{"compound": "bare molybdenum(110)", "system": "tricarbonyl(trimethylenemethane)ruthenium adsorbed on a full inhibitor layer of 3-hexyne (bound by hexyne → C6H9* + ½ H2; 3.3 per nm²), less one molecule per cell,, simulation cell cross-section 1.54 nm²", "method": "r2SCAN+rVV10", "d(C_ads–Mo_surf), shortest [Å]": 2.06, "d(O_ads–Mo_surf), shortest [Å]": 1.99, "height of the precursor's Ru relative to the undisturbed layer's topmost non-H atom [Å]": -1.0, "q_Bader of the adsorbed molecule [e]": -2.14}
{"compound": "reaction NH3* → NH2* + H* on Ru(0001) precovered with 1.3 dmpd per nm²", "system": "1.59 nm² cell, dmpd: 2,4-dimethylpentadienyl", "method": "rev-vdW-DF2", "d(N–H) at the transition state for the bond being cleaved [Å]": 1.55, "absolute value of the transition-state imaginary frequency, frozen slab [cm^-1]": 1144, "Bader charge on the adsorbate in the transition state (net) [e]": -0.29, "ZPE(TS) − ZPE(reactant state) [eV]": -0.25}
{"compound": "Pca2_1 HfO2 (001) slab in vacuum (6 cation layers)", "system": "polar axis along c, 1×2 supercell (52 Å²) with 2 OH⁻ adsorbed on the positive surface and 2 H⁺ on the negative, 1 Ce substituting for Hf in the negative surface's outermost cation layer", "method": "r2SCAN+rVV10", "remark": "not checked against measurements; sensitive to the arrangement of H; the k-mesh can miss a band edge", "ionization potential of the positively poled surface [eV]": 6.85, "ionization energy of the negative polar surface [eV]": 6.32, "EA of the positively polarized surface [eV]": 4.83, "P− surface electron affinity [eV]": 4.29, "calculated E_gap (counting any surface states) [eV]": 2.03}
{"compound": "wet-etch step in which aqueous F⁻ breaks the Ta-N bond of TaO(OH)2-NHTaO(OH)2 (a surface cluster model of surface-oxidized tantalum nitride)", "system": "3 extra explicit H2O, [etchant] = 1 M, incoming ligand coordinates to the metal first", "method": "PBE0-D3(BJ)/SMD//B3LYP-D4", "remark": "this method missed its lab check; the change with temperature is unreliable; the metal has fewer neighbors than in many solids, so may react far more easily than its film; the metal may hold too few waters; ωB97M-V's barriers on metals are below measured ones; forms with a further bridge, which can be much lower, were left out", "log10(k_Eyring/s⁻¹) per bond at 80 °C with 1 mol/L etchant": 6.6}
{"compound": "hydrogen-terminated silicon (111) with one hydrogen atom on every surface atom", "system": "band of the Si-H stretch of SiH bonded to three Si (9 modes per cell), supercell cross-section 1.2 nm²", "method": "DFT-PBEsol", "remark": "not checked against measurements; rough, from few k-points", "IR band intensity per simulation cell (sum over both field directions parallel to the surface) [km/mol]": 0.0}
{"compound": "low-density non-crystalline InGaZnO4 (mass density 5.53 g/cm³)", "system": "O atom (bonded to 2 Ga and 1 Zn; 3.30 Å from the defect) at an O vacancy (charge 0; the missing O was bonded to 1 In, 2 Ga and 1 Zn; nearest metals Ga at 1.7 Å, Zn at 1.8 Å, In at 2.4 Å, Ga at 2.5 Å and Ga at 3.4 Å)", "method": "HSE06 on r2SCAN geometries", "remark": "such values missed their lab check; a learned potential made the glass", "nuclear quadrupole coupling constant C_Q of ¹⁷O [MHz]": 5.57}
{"compound": "lone cobalt adatom on a pseudomorphic Ag monolayer film on Pt(111)", "method": "RPBE", "remark": "the same calculation in r2SCAN+rVV10 missed its lab check on metal adatoms; the added element's arrangement is assumed", "adatom binding energy relative to the free atom (negative = bound) [eV]": -2.040}
{"compound": "Pca2_1 ZrO2 (101) slab in vacuum (8 cation layers)", "system": "polar along c, added OH⁻/H⁺ ion pairs at 2 per 37 Å² cell, anion on the positive face and cation on the negative", "method": "r2SCAN on r2SCAN+rVV10 geometries", "remark": "not checked against measurements; includes the effect of the field from its faces' net charge; it may have no barrier to the lower form; only metastable", "surface excess energy per unit area relative to the parent crystal and gaseous H2O at 0 K, averaged over both sides [J m-2]": 0.985, "excess energy over the bulk monoclinic (P21/c) polymorph and free H2O molecules at 0 K [meV per cation]": 335.1, "H2O adsorption energy per pair of charges placed on the faces, relative to the clean slab (negative if exothermic) [eV]": -2.119}
{"compound": "ordinary oxygen site in the vicinity of the interface of amorphous Al2O3 on amorphous InGaZnO4", "system": "1.5 Å into the amorphous InGaZnO4 from interface 1, total charge +1, reaction: O-H → H on another O, sought towards the channel's middle", "method": "r2SCAN + transition-state theory with a kT/h prefactor", "remark": "one path at one site in one model; not checked against measurements", "log10 of the zero-point-energy-corrected forward reaction frequency in Hz (s⁻¹) at 125 °C": 5.4, "log10 of the zero-point-energy-corrected forward reaction frequency in Hz (s⁻¹) at 400 °C": 8.7, "log10 kr (s⁻¹, ZPE-corrected, T = 125 °C)": 10.6, "log10 kr (s⁻¹, ZPE-corrected, T = 400 °C)": 11.8}
{"compound": "pristine TiN(100)", "system": "reaction [C2H3O2]* + WF6 → F* + [C2H3O2]WF5* at a full inhibitor layer of acetic acid (bound by AcOH → C2H3O2* + ½ H2; 5.6 per nm²), less one molecule per cell,, surface cell area 1.78 nm², p = 10 Pa", "method": "transition-state theory on optB88-vdW//r2SCAN+rVV10", "remark": "not checked against measurements; from a constrained structure, not a true saddle; other bonds change too; with estimated vibrations", "log10 of the rate constant of the reverse reaction in s⁻¹ at 400 °C": 9.2}
{"compound": "gas-phase dissociative ionization e⁻ + BH(NEtMe) → BH + NEtMe⁺ (rearranged) + 2 e⁻", "method": "B2GP-PLYP-D3(BJ)//ωB97X-D3(BJ)", "remark": "not checked against measurements", "thermodynamic threshold energy at 0 K [eV]": 9.88}
{"compound": "rutile TiO2 with 2 Ti replaced by Ga and 1 oxygen vacancy in a supercell of 8 formula units", "system": "lowest-energy ordering identified, epitaxial (110) film strained biaxially by 0%, P1, parent rutile axes with a ≤ b, single-domain state at T = 0 K, strain held fixed", "method": "DFT-PBEsol", "remark": "the same calculation in r2SCAN+rVV10 missed its lab check; functionals disagree on whether it's polar; for one orientation of the dopants; the cell is polar, so this may be a frozen ferroelectric's response; undoped rutile TiO2 comes out much too soft", "smallest eigenvalue of the static dielectric tensor": 56.0, "intermediate principal value of the static permittivity tensor": 93.4, "ε_static (largest eigenvalue)": 133}
{"compound": "Sn replacing Ga, plus added H, near the interface of an amorphous HfO2 layer on amorphous InGa3Zn2O8", "system": "at a depth of 1.4 Å in amorphous InGa3Zn2O8 from interface 1", "method": "HISS", "remark": "one site in one model; one charge is only metastable; the glass itself may hold the carrier; the passivant doesn't stay bonded at the defect; includes a wider rearrangement of the stack; the same calculation in HSE06 missed its lab check", "+2/0 CTL referenced to the VBM of amorphous InGa3Zn2O8 [eV]": 4.42}
{"compound": "clean (111) surface of copper", "system": "surface Cu atom (bonded to 9 Cu, and to Ge of the adsorbate; level with the adsorbate-free surface's top heavy atom) beside reacted Ge2H6 (split into Ge2H5 (on Cu) and H (on Cu)), coverage 1.14 × 10¹⁴ cm⁻²", "method": "r2SCAN+rVV10", "remark": "other products may be lower", "smallest bonded Cu–Cu distance [Å]": 2.50, "largest bonded Cu–Cu distance [Å]": 2.58, "substrate–adsorbate bond distance d(Cu–Ge) [Å]": 2.56}
{"compound": "a free-standing (-111) film of 5 cation layers cut from monoclinic (P21/c) HfO2", "system": "1×2 cell, bare", "method": "r2SCAN+rVV10", "remark": "not checked against measurements", "ECN of cation layer 1 from each surface, averaged over the two sides": 5.8, "ECN of cation layer 2 from each surface, averaged over the two sides": 6.8, "ECN of cation layer 3 from each surface, averaged over the two sides": 6.7}
{"compound": "wz-AlN", "system": "(0001) film, +2% biaxial strain, single-domain", "method": "DFT-PBEsol", "remark": "not checked against measurements", "elastic modulus C11 [GPa]": 344, "elastic modulus C12 [GPa]": 109, "elastic modulus C13 [GPa]": 105, "elastic modulus C33 [GPa]": 295, "elastic modulus C44 [GPa]": 118}
{"compound": "O vacancy near the amorphous SiO2/amorphous InGaZnO4 interface (model 2)", "system": "distance to interface 2 = 1.3 Å, in a-InGaZnO4, nearest neighbors 2 × In, 1 × Zn", "method": "DFT-HSE06", "remark": "one site in one model", "net spin magnetic moment in charge state +2 [Bohr magnetons]": 0.00, "shortest Zn-In distance across the vacancy in charge state +2 [Å]": 3.60}
{"compound": "Ni", "space_group": "Fm-3m", "system": "In on Ni's site", "method": "DFT-PBEsol", "remark": "the same calculation in RPBE missed its lab check", "relaxation volume [Å³]": 8.4, "rate of change of formation energy with (111) in-plane biaxial tensile strain [meV/%]": -168, "strain derivative of the defect formation energy under uniaxial tension along [100] [meV/%]": -33}
{"compound": "the reaction Ni(iPr-amd)2* → Ni(CH3CH(CH3)NC(CH2)NCH(CH3)CH3)(iPr-amd)* + H* on Ni/Si-terminated NiSi(111) precovered with 2.6 H per nm²", "system": "1.54 nm² cell, iPr-amd: N,N'-diisopropylacetamidinate", "method": "optB88-vdW//rev-vdW-DF2", "remark": "the same calculation in rev-vdW-DF2 missed its lab check on clean surfaces' barriers; the surface itself rearranges; the layer rearranges into a higher form than its reference, and a lower one may exist", "activation energy from the adsorbed reactant [eV]": 1.08}
{"compound": "gaseous TaCl3(OH)", "system": "name: trichloro(hydroxo)tantalum", "method": "binary-encounter-Bethe (BEB) theory on Hartree-Fock orbitals with an ωB97M-V threshold", "remark": "not checked against measurements; Hartree-Fock's electronic state may differ from DFT's", "⟨σ_ion v⟩ for Maxwellian electrons at kT_e = 2 eV [m³/s]": 3.8e-16, "⟨σ_ion v⟩ for Maxwellian electrons at kT_e = 3 eV [m³/s]": 2.8e-15, "⟨σ_ion v⟩ for Maxwellian electrons at kT_e = 5 eV [m³/s]": 1.8e-14, "⟨σ_ion v⟩ for Maxwellian electrons at kT_e = 10 eV [m³/s]": 9.9e-14}
{"compound": "half-Heusler NiZnSb", "method": "r2SCAN + Boltzmann transport", "remark": "this method missed its lab check", "electron mean free path at 295 K, ρλ/ρph [nm]": 12.8, "current-weighted electron mean free path at 295 K [nm]": 13.5}
{"compound": "gaseous ZnCpCl", "method": "PBE0-D3(BJ)", "dipole moment [D]": 3.02, "HOMO level [eV]": -7.20, "calculated HOMO-LUMO energy gap [eV]": 6.37, "E_ZPE [kJ mol⁻¹]": 221.9, "standard molar entropy at 298 K [J/(mol K)]": 346, "harmonic frequency of the strongest IR band [cm^-1]": 817}
{"compound": "the transition state of the gas-phase reaction HfCp2Cl2 + HOSiH2OSiH2OH → Hf(OSiH2OSiH2OH)Cp2Cl + HCl", "system": "singlet path; second reactant: a molecular model of a pair of neighbouring silanols; surface modeled: silica", "method": "ωB97X-D3(BJ)", "magnitude of the imaginary vibrational frequency [cm^-1]": 77, "Hirshfeld group charge Q of the atoms originating from the first reactant [e]": 0.04}
{"compound": "α-cristobalite SiO2(101) surface with 4.9 single silanol groups per nm²", "system": "Cl atom (bonded to Si; accepting an H bond from O; one of 2 alike) of intact adsorbed SiCl2, coverage 0.61 × 10¹⁴ cm⁻²", "method": "r2SCAN+rVV10", "remark": "at best metastable, as a reacted form is lower", "chlorine–silicon bond length [Å]": 2.17, "d(H···A) of the H-bond accepted from O [Å]": 2.23, "vertical position with respect to the top non-H surface atom prior to adsorption [Å]": 2.1}
{"compound": "the reaction MoO2Br2(g) + 5/2 Si2H6(g) → MoSi2(s) + SiBr2(g) + 2 SiO(g) + 15/2 H2(g)", "method": "RPBE//rev-vdW-DF2", "remark": "this method missed its lab check, putting depositions too far uphill", "E_elec(products) − E_elec(reactants) [eV]": 1.76, "free energy change of the reaction at 200 °C, 1 bar of each gas [eV]": -2.39, "free energy change of the reaction at 300 °C, 1 bar of each gas [eV]": -3.17, "free energy change of the reaction at 400 °C, 1 bar of each gas [eV]": -3.96}
{"compound": "initially bare RuAl(110), after adsorbing 16.0 O per nm²", "system": "removal of one surface atom as AlO(g), 1.00 nm² cell", "method": "rev-vdW-DF2//r2SCAN+rVV10", "remark": "not checked against measurements; a rebuilt layer, which a real surface needn't reach; an upper bound; r2SCAN+rVV10's magnetism here may be an artefact", "lowest-energy removal cost among the sites examined, any ligands taken off the surface [eV]": 6.94}
{"compound": "the aqueous reaction H2O2 + SiCl(SiH3)3 → HCl + Si(OOH)(SiH3)3", "system": "undissociated molecules at 1 mol/L in pure water, no explicit solvent", "method": "LC-ωPBE-D3(BJ)/SMD//B3LYP-D4", "remark": "checked against only a few measurements", "Gibbs free energy change for the reaction at 25 °C [kJ mol⁻¹]": 40.0}
{"compound": "palladium–osmium neutral-atom pair in isolation", "system": "lowest-energy electronic state found", "method": "scalar-relativistic r2SCAN", "highest occupied molecular orbital (HOMO) energy at r = 0.9 Å [eV]": -4.65, "highest occupied molecular orbital (HOMO) energy at r = 1 Å [eV]": -4.51, "highest occupied molecular orbital (HOMO) energy at r = 1.1 Å [eV]": -4.48, "highest occupied molecular orbital (HOMO) energy at r = 1.2 Å [eV]": -4.20, "highest occupied molecular orbital (HOMO) energy at r = 1.3 Å [eV]": -4.25, "highest occupied molecular orbital (HOMO) energy at r = 1.4 Å [eV]": -3.78}
{"compound": "indium phosphide (InP)", "space_group": "F-43m, cubic", "system": "interstitial-type Frank partial dislocation, b = 1/3⟨111⟩, line direction ⟨110⟩, stacking fault on (111), lowest-energy core structure found, dislocation dipole array with core separation 21 Å", "method": "DFT-r2SCAN", "remark": "not checked against measurements; the cell has little or no gap, so it may not be converged", "smallest bond angle in the phosphorus-core dislocation structure [deg]": 72, "max. bond angle, P dislocation core [deg]": 142}
{"compound": "gas-phase dissociation AlF3(py)⁻ → AlF2(py) + F⁻", "system": "py: pyridine", "method": "ωB97M-V//ωB97X-D3(BJ)", "remark": "not checked against measurements", "energy change on dissociation at 0 K [eV]": 5.02}
{"compound": "MoF4 on Mo/N-terminated β-Mo2N(001)", "method": "detailed balance with unit sticking on optB88-vdW//rev-vdW-DF2", "remark": "the same calculation in rev-vdW-DF2 missed its lab check on binding energies", "log10 of the thermal desorption rate constant k_des in s⁻¹ at 200 °C": -36.4, "log10 of the thermal desorption rate constant k_des in s⁻¹ at 300 °C": -26.6, "log10 of the thermal desorption rate constant k_des in s⁻¹ at 400 °C": -19.7}
{"compound": "gaseous Mo(O)H⁺", "system": "triplet, cation of: hydridooxomolybdenum", "method": "ωB97M-V//ωB97X-D3(BJ)", "remark": "the singlet is spin-contaminated, so the true gap may differ much", "E(singlet) − E(triplet) [eV]": 0.21}